Computed values

* NH2 adsorbed on Ru(0001) precovered with 1.9 chd per nm², 1.59 nm² cell, chd: 1,3-cyclohexadiene: rev-vdW-DF2 net charge of the adsorbed species by Bader analysis -0.37 e, work-function difference between the surface with and without the adsorbate 0.03 eV, upper end of the adsorbate's harmonic vibrational spectrum 3392 cm-1